Computed values

When Ba2NiO4 (I4/mmm) is calculated with MACE-MPA-0 (machine-learned potential), the atomic volume is 15.5 Å³/atom. We ran PBEsol on Au3Ag2In4 (P3m1) and found that its atomic volume is 22.1 Å³/atom.